{"formula": "non-crystalline Ga-Zn oxide of metal composition Ga:Zn = 5:1", "case": "Ga atom (bonded to 4 O; 3.34 Å from the defect) at an O vacancy holding two H (charge 0; as two H on metals; the missing O was bonded to 3 Ga; nearest metals Ga at 1.7 Å, Ga at 1.9 Å, Ga at 2.3 Å, Ga at 3.3 Å and Ga at 3.4 Å)", "xc": "r2SCAN", "remark": "such values missed their lab check; a learned potential made the glass", "quadrupole interaction constant C_Q of the ⁷¹Ga nucleus [MHz]": 28.2, "electric field gradient asymmetry parameter": 0.65}
{"formula": "clean Mo(100) + 20.2 F/nm²", "case": "recoil ejection of F from the surface, 6.081 eV primary knock-on atom F in the topmost position, 1 F–Mo bond to the slab, directed along the normal toward vacuum, 0.79 nm² cell, 0 K, one simulation", "xc": "r²SCAN molecular dynamics", "restoring force F acting on the recoiling F atom at 7.1 fs [eV/Å]": 3.40, "restoring force F acting on the recoiling F atom at 15.41 fs [eV/Å]": 2.82, "restoring force F acting on the recoiling F atom at 25.5 fs [eV/Å]": 1.62, "restoring force F acting on the recoiling F atom at 37.41 fs [eV/Å]": 0.84, "restoring force F acting on the recoiling F atom at 50.8 fs [eV/Å]": 0.35}
{"formula": "the reaction CH3OH* → CH2OH* + H* on Ru(0001) precovered with 9.8 CO per nm²", "case": "1.02 nm² cell", "xc": "r²SCAN+rVV10//rev-vdW-DF2", "remark": "not checked against measurements", "energy change of the surface reaction, each species adsorbed on its own [eV]": 0.10}
{"formula": "reactant adduct in the vapor-phase ligand-exchange step NbH3F2 + BH3 → NbH4F + BH2F", "case": "singlet spin state", "xc": "PW6B95-D3(BJ)//ωB97X-D3(BJ)", "remark": "not checked against measurements", "ΔH(298 K) relative to separated reactants [kJ mol⁻¹]": -169.1}
{"formula": "non-crystalline In-Ga oxide of metal composition In:Ga = 1:1", "case": "In atom (with a share of the trapped electrons; neighbours O at 2.11, 2.12, 2.25 and 2.26 Å; nearest metal Ga at 2.67 Å; 3.15 Å from the defect) at interstitial H (charge -1; as a hydroxyl; nearest metals Ga at 2.3 Å, Ga at 2.5 Å, In at 2.5 Å, In at 3.2 Å and In at 3.2 Å)", "xc": "r2SCAN", "remark": "a learned potential made the glass; metals trap two of the electrons, and in HSE06 such forms are almost never as stable as charge +1; includes a lasting rearrangement of the glass", "ns(defect) − ns(no defect) within the same atom's sphere": 0.10}
{"formula": "monoclinic ZrO2", "case": "F(O)-Sr(Zr) complex, charge 0, spin 1/2, on the O site with 3 Zr at a mean 2.09 Å, about C1 symmetry, nucleus: O with 2 Zr at 2.05 to 2.12 Å, 1 O at 2.09 Å and 1 Sr at 2.38 Å, with the most spin", "xc": "r²SCAN on HSE06 geometries", "remark": "this charge is never the stable one", "¹⁷O nuclear quadrupole coupling e²Qq/h [MHz]": -8.35, "Voronoi atomic spin population ρ [electrons]": 0.529}
{"formula": "monoclinic HfO2", "case": "Ti(Hf)-Li(i) complex, charge 0, spin 1/2, about C1 symmetry, nucleus: O with 1 Ti at 2.02 Å and 2 Hf at 2.03 Å, 2.02 Å from the atom with the most spin", "xc": "r²SCAN on HSE06 geometries", "remark": "in a test radical the isotropic part was over 25% off the all-electron value", "¹⁷O hyperfine coupling (Axx + Ayy + Azz)/3 [MHz]": 0.50, "¹⁷O anisotropic HFCC A_aniso (A∥ = A_iso + 2A_aniso) [MHz]": -2.15}
{"formula": "amorphous-phase HfF4", "case": "reaction Hf* + 4 F* + 3 Si(CH3)3(OCH3)(g) → Hf vacancy + HfF(OCH3)3(g) + 3 SiF(CH3)3(g) at a top Hf atom (originally bonded to 6 F), surface unit cell of 1.39 nm²", "xc": "ωB97M-V//r²SCAN+rVV10", "remark": "r2SCAN+rVV10 missed its lab check on which materials etch; one site of one small amorphous model", "ΔE_overall per atom removed [eV]": 2.74}
{"formula": "clean CoSi2(111) with the surface stacking sequence Si/Co/Si", "case": "Si atom (in Br2Si; bonded to 2 Br, and to Co and Si of the surface) of reacted SiBr4 (split into Br2Si (on Co and Si) and 2 × Br (on Co and Si)), θ = 0.91 nm⁻²", "xc": "r²SCAN ΔSCF on r²SCAN+rVV10 geometries", "remark": "not checked against measurements; other products may be lower", "Si 2p3/2 BE shift from Si with 4 bonded Br neighbors in SiBr4 vapor (WF of the adsorbate-free surface added) [eV]": -3.81, "silicon 2p3/2 chemical shift (initial-state part, relative to silicon bonded to 4 Br in SiBr4 vapour, after adding the work function of the surface without adsorbates) [eV]": -0.94, "final-state (FS) term of the Si 2p3/2 CLS (ref. Si bound to 4 Br in SiBr4 gas, adsorbate-free surface WF added) [eV]": -2.87}
{"formula": "amorphous InGaZnO_x (In/Ga/Zn molar ratio 1/3/2)", "case": "O atom (bonded to 3 In and 1 Zn; 3.64 Å from the defect) at interstitial H (charge -1; as a hydroxyl; nearest metals Ga at 2.5 Å, Zn at 2.5 Å, Zn at 2.6 Å, Ga at 2.7 Å and In at 2.9 Å)", "xc": "r2SCAN", "remark": "not checked against measurements; a learned potential made the glass; metals trap two of the electrons, and in HSE06 such forms are almost never as stable as charge +1; includes a lasting rearrangement of the glass; without the cell's charged background, about 0.2 eV higher per unit of positive charge; with the core hole its sign may differ", "O 1s binding energy shift in the initial-state approximation, relative to the O mean in the pristine film [eV]": -0.14, "defect-induced initial-state shift in the O 1s binding energy of the same atom [eV]": 0.09}
{"formula": "4H-SiC", "case": "Si(C)-O(i) complex, 4H polytype, charge +1, spin 1/2, on the quasi-cubic site of C, about C1 symmetry, nucleus: Si with 1 O at 1.63 Å and 3 Si at 2.12 to 2.28 Å, part of the defect and with the most spin", "xc": "PBEsol on HSE06 geometries", "remark": "this charge is never the stable one", "Voronoi atomic spin population ρ [electrons]": 0.295}
{"formula": "aqueous-phase Ge–Ge cleavage reaction of GeH2(GeH3)-GeH3 (a cluster model for Ge) with HF", "case": "reactants plus 2 explicit H2O, etchant conc. 1 M, direct non-adduct route", "xc": "r²SCAN-D4/SMD//B3LYP-D4", "remark": "this method missed its lab check", "free energy of the pre-reaction complex with respect to the isolated reactants at 25 °C [kJ mol⁻¹]": 25.4, "ΔGTS vs. isolated reactants (Ge–F formation + Ge–Ge scission + 3 H transfers, T = 25 °C) [kJ mol⁻¹]": 164.3, "ΔG(separated reactants → product complex) at 25 °C [kJ mol⁻¹]": 37.2}
{"formula": "amorphous Al2O3 capacitor with TiN(001) electrodes and 5.2 excess O atoms per nm²", "case": "Al atom (bonded to 4 O at 1.73 to 1.98 Å; 2.1 Å from the defect's centre; 3.6 Å into the amorphous Al2O3 from the electrode's outer plane) at an O vacancy (2.1 Å into the amorphous Al2O3 from the electrode's outer plane) in a stack", "xc": "LAK ΔSCF on r²SCAN geometries", "remark": "atoms' shifts narrowly missed their lab check; one small model of the interface; the stack has a lower, rebuilt form; the shift's zero is unsure by a few tenths of an eV; the frozen core made Al's shifts 12% off in test molecules", "ΔBE(Al 2p) vs. the defect-free a-Al2O3 average at 3–5.5 Å from the metal [eV]": 0.85}
{"formula": "Q³ α-cristobalite SiO2(101) surface (4.9 SiOH nm⁻²)", "case": "band of the antisymmetric deformation of CH3 bonded to Ga (4 modes per cell) at the reacting site after the step O-SiMe3* + GaMe3 → O-GaMe2* + SiMe4 (earlier: SiMe3(NMe2) binds at O-H and loses NMe2 as HNMe2), 1.6 nm² supercell", "xc": "PBEsol", "remark": "not checked against measurements; the product may have lower forms", "infrared intensity I⊥ (per cell, field perpendicular to the surface plane) [km/mol]": 4.6}
{"formula": "ordered AlSb0.5As0.5", "sg": "P-4m2, tetragonal", "case": "Ti(i) defect, alloy with ordered site occupancies", "xc": "DD-RSH-CAM", "remark": "a lower state may be missing; this method missed its lab check on levels", "ZPL (e⁻ capture at q = +2) [eV]": 0.73, "Franck–Condon shift for electron capture at charge +2 [eV]": 0.12, "mean phonon energy ħω for electron capture at q = +2 [meV]": 36, "lower-bound estimate of the Huang–Rhys parameter S for electron trapping in charge state +2": 3.5, "classical NMP barrier (e⁻ capture, initial charge state +2) [eV]": 0.75, "vertical emission energy for radiative electron capture by the +2 state [eV]": 0.61}
{"formula": "HfZrO4", "sg": "Pc", "case": "Y on Hf's site next to Y on Zr's site, polar orthorhombic phase, Hf and Zr in alternate (001) planes, charge -1, spin 1/2, about C1 symmetry, nucleus: Y with 7 O at 2.20 to 2.34 Å, part of the defect, 3.9 Å from the atom with the most spin", "xc": "HSE06", "remark": "this charge is never the stable one; the isotropic part lacks core polarization", "isotropic hyperfine constant a of yttrium-89 [MHz]": 0.54, "axial component b of the ⁸⁹Y hyperfine tensor (where A∥ = a + 2b) [MHz]": -0.05}
{"formula": "aqueous cleavage of the Si-O bond of Si(CH3)2-O in the ring Si(CH3)2O(SiH2O)3 (a cluster model of a low-k organosilicate) by water", "case": "direct pathway with no adduct intermediate, in pure water, 3 extra water molecules treated explicitly", "xc": "LC-ωPBE-D3(BJ)/SMD//B3LYP-D4", "remark": "this method missed its lab check", "Gibbs free energy barrier at 25 °C (largest rise from the reactants or any preceding minimum) [kJ mol⁻¹]": 128.5, "log10 of the reaction rate per bond in 1/s from the Eyring equation for pure water at 25 °C": -9.7}
{"formula": "cubic Y2O3", "case": "F(O)-Ge(Y) complex, charge -1, spin 1/2, on the Y site with 6 O at a mean 2.28 Å, about C1 symmetry, nucleus: Y with 6 O at 2.28 to 2.32 Å, 3.29 Å from the atom with the most spin", "xc": "PBEsol on HSE06 geometries", "Voronoi atomic spin population ρ [electrons]": 0.060}
{"formula": "freestanding (101)-oriented tetragonal ZrO2 (P42/nmc) thin film with a thickness of 6 cation layers", "case": "indexed on a 3.6 × 3.6 × 5.2 Å cell, 2 H2O adsorbed on each face, 2 Al substituting for Zr and 1 O vacancy per 45 Å² cell, dopants in the central layers", "xc": "r²SCAN+rVV10", "remark": "not checked against measurements; the doped film is only metastable; sensitive to the arrangement of H; the k-mesh can miss a band edge", "ionization energy (IE) on the side with the higher vacuum energy [eV]": 6.97, "IE (lower-E_vac face) [eV]": 6.37, "electron affinity (E_vac − EC), higher-E_vac face [eV]": 3.16, "electron affinity Eea of the termination with the lower vacuum energy [eV]": 2.56, "theoretical band gap Eg (counting any surface states) [eV]": 3.81}
{"formula": "Si(100)(2×1) with two I atoms per dimer (one on each Si)", "case": "etch step (*Si)2(*SiI)SiI + H2O(g) → (*Si)2SiI(OH) + *SiHI (H2O breaking the Si-Si dimer bond), 1.18 nm² supercell", "xc": "HSE06-D3(BJ)//r²SCAN+rVV10 with a ωB97M-V cluster correction", "remark": "not checked against measurements; includes the strain of a crowded layer", "E_ads of the reactant (negative if bound) [eV]": -0.17, "product energy relative to the separated reactants [eV]": 0.55}
{"formula": "non-crystalline In-Zn oxide of metal composition In:Zn = 1:3", "case": "In atom (bonded to 5 O; to 6 O without the defect; 2.58 Å from the defect) at an O vacancy with one H 2.1 Å away (charge -1; as H on metal; the missing O was bonded to 2 In and 2 Zn; the metals nearest to the vacant site are Zn at 1.7 Å, In at 2.0 Å, Zn at 2.3 Å, In at 2.6 Å and Zn at 2.6 Å)", "xc": "HSE06 on r²SCAN geometries", "remark": "such values missed their lab check, which had only other elements; a learned potential made the glass; it may ionize in a larger cell; metals trap two of the electrons, and in HSE06 such forms are almost never as stable as charge +1", "¹¹⁵In C_Q [MHz]": 327}
{"formula": "dissociation of WOF4* into WOF3* and F* on the Si-terminated (112) surface of tetragonal WSi2 precovered with 14.5 F atoms/nm²", "case": "1.24 nm² surface supercell", "xc": "harmonic transition-state theory on RPBE//rev-vdW-DF2", "remark": "the surface itself rearranges; the layer has a lower arrangement that the search missed; the layer rearranges into a higher form than its reference, and a lower one may exist; may include a further rebuilding of the surface; may be too fast, as any rise to the separated fragments isn't counted; the reactant is unbound in this method, so this means little", "base-10 logarithm of the forward reaction rate constant in s⁻¹ at 200 °C": -16.8, "base-10 logarithm of the forward reaction rate constant in s⁻¹ at 300 °C": -11.8, "base-10 logarithm of the forward reaction rate constant in s⁻¹ at 400 °C": -8.3}
{"formula": "amorphous In-Ga oxide (In:Ga = 2:1)", "case": "In atom (bonded to 6 O; 2.62 Å from the defect) at interstitial H (charge +1; as a hydroxyl; nearest metals Ga at 2.4 Å, In at 2.6 Å, Ga at 2.8 Å, Ga at 2.9 Å and In at 3.0 Å)", "xc": "LAK on r²SCAN geometries", "remark": "such values missed their lab check, which had only other elements; a learned potential made the glass", "¹¹⁵In C_Q [MHz]": -106}
{"formula": "O vacancy with added H and F near the interface of monoclinic HfO2(001) on amorphous SiO2", "case": "0.2 Å from interface 1 in m-HfO2", "xc": "HISS", "remark": "one site in one model; a metastable level in HSE06; includes a wider rearrangement of the stack; the same calculation in HSE06 missed its lab check", "(+2/+1) charge transition level above the VBM of monoclinic HfO2 [eV]": 5.59, "(0/-1) charge transition level above the VBM of monoclinic HfO2 [eV]": 6.32, "(-1/-2) charge transition level above the VBM of monoclinic HfO2 [eV]": 5.85}